DFT results

Q: What does revTPSS give for RhRuZr₄ (P4/mmm, #123)?
A: The computed band gap is 0.00 eV.